Computed values

| compound | symmetry | system | theory | remark | result |
|---|---|---|---|---|---|
| RuAlO4 | P21/c | S_O (next to 2 Al and 1 Ru), 1 in 24 | r2SCAN+D3(BJ)-ATM | doubtful: it includes the strain energy of another functional's geometry | ΔE_sub 3.54 eV |
| SrMnF6(11-20) surface | R-3m | 7.1 Å film | PBEsol | - | maximum site-projected spin moment 2.453 Bohr magnetons |
| AgCrTiS4 | I212121 | Te substituting for S (next to 1 Ag, 2 Cr and 1 Ti), 1 in 16 | mBEEF | - | net spin magnetic moment per cell 12 Bohr magnetons; maximum site-projected spin moment 3.022 Bohr magnetons |
| Nb2RuSi2 | C2/m | neutral Si-on-Nb antisite, 30-atom cell, from the pure elements | TM | doubtful: it includes the strain energy of another functional's geometry | E_form 1.96 eV |
| InGa3Se3S | Pm | sheet, 1 layer | PET-OMat-S+D3(BJ) (machine-learned potential) | - | formation energy from the elements -0.50 eV/atom |
| CrPt2Al | P4/mmm | - | PBEsol | - | density of electronic states g(E) within roughly 0.4 eV on either side of the Fermi level 0.593 states/eV per atom; spin polarization near the Fermi level 41.12 %; maximum site-projected spin moment 3.112 Bohr magnetons |
| Sc5SbTe5 | P-1 | V_Te (q = 0) (site 3 of 3), 33-atom cell | LDA | - | density of electronic states g(E) within roughly 0.4 eV on either side of the Fermi level 0.543 states/eV per atom |
| HfTa2VC3 | R3m | Hf_V (q = 0), 28-atom cell | HISS | - | density of electronic states g(E) within roughly 0.4 eV on either side of the Fermi level 0.356 states/eV per atom |
| lanthanum diantimonide (LaSb2) | P21/c | - | MACE-MPA-0 (machine-learned potential) | - | average volume per atom 30.6 Å³ per atom |
| Nb8InHgAl2C4 | Imm2 | - | PBEsol | - | average volume per atom 14.9 Å³ per atom |
| InNiO3(11-20) surface | R3c | 10.4 Å film | r2SCAN+rVV10 | - | magnetic moment 0.20 μ_B/atom |
| Y2Ni2Cu3 | C2/m | V_Cu (q = 0) (6-fold site), 28-atom cell | HSE06 | - | density of electronic states g(E) within roughly 0.4 eV on either side of the Fermi level 0.425 states/eV per atom |
| Ca2AlGaAs2O2 | Cm | - | HSE06 | - | calculated band gap Eg 2.38 eV |
| Y2Ni4AlSi3 | C222 | Bi_Si (4-fold site), 1 in 9 | LDA | doubtful: it includes the strain energy of another functional's geometry | ΔE_sub 1.96 eV |
| Pt2AuAg3 | P-3m1 | - | r²SCAN | - | unit-cell parameter a 5.643 Å; cell length c 7.137 Å; density ρ 15.37 g cm⁻³; average nearest-neighbor distance 2.820 Å; minimum interatomic distance 2.819 Å |
| ZrTiSe2Te2 | Pm | sheet, 1 layer | LDA | doubtful | density of electronic states g(E) within roughly 0.2 eV on either side of the Fermi level 0.274 states/eV per atom |
| Sr2Ag2ZrS5(010) surface | C2/m | 3.9 Å film | HSE06 | - | average nearest-neighbor distance 2.457 Å; z_max − z_min of the slab's atomic positions 3.121 Å; minimum interatomic distance 2.341 Å |
| TiSnTaS6 | Cm | - | LDA | doubtful: it includes the strain energy of another functional's geometry | formation energy from the elements -1.02 eV/atom |
| Ti3In | P4/mmm | - | optB88-vdW | - | density of electronic states g(E) within roughly 0.4 eV on either side of the Fermi level 1.485 states/eV per atom |
| In4Au3SnBi | P3m1 | Ge substituting for In (site 4 of 4), 1 in 16 | AM05 | - | density of electronic states g(E) within roughly 0.4 eV on either side of the Fermi level 0.365 states/eV per atom |
| MgSc2In | Pmmm | - | PET-OMat-S (machine-learned potential) | - | lowest zone-centre optic mode frequency (negative when imaginary) 117.8 cm-1 |
| K2Li3Br5 | C2/m | V_Br (q = 0) (site 3 of 3), 30-atom cell | TASK | doubtful: the cell's symmetry or starting geometry may have kept it from a lower structure | net spin magnetic moment per cell 1 Bohr magnetons; maximum site-projected spin moment 0.007 Bohr magnetons |
| HfSn3S5Se3 | Pm | V_S (q = 0) (site 2 of 5), 36-atom cell, from the pure elements | rVV10 | - | E_form 2.27 eV |
| vanadyl molybdate (VMoO5) | P4/n | Ge_O (2-fold site), 1 in 20 | LDA | - | density of electronic states g(E) within roughly 0.4 eV on either side of the Fermi level 0.453 states/eV per atom; spin polarization near the Fermi level 17.16 %; net spin magnetic moment per cell 5.623 Bohr magnetons; maximum site-projected spin moment 1.897 Bohr magnetons |